Formula	Space group	Case	Functional	Magnetic moment per atom [Bohr magnetons per atom]
EuCO$_3$	R3m	6 GPa	GGA-PBE	1.40